Computed values

[ωB97M-V//PBE0-D3(BJ)] gas-phase reaction Mo(Me-amd)3 + NH3 → Mo(NH2)(Me-amd)2 + HMe-amd, Me-amd: N,N'-dimethylacetamidinato (remark: not checked against measurements; the saddle lies below the separated products; the reactants first form a complex; the barrier from the reactants' complex may be much higher): Gibbs free energy of activation at 298 K and 1 bar (one step, relative to separated reactants) = 33 kJ/mol, Gibbs free energy of activation at 500 K and 1 bar (one step, relative to separated reactants) = 64 kJ/mol, Gibbs free energy of activation at 700 K and 1 bar (one step, relative to separated reactants) = 95 kJ/mol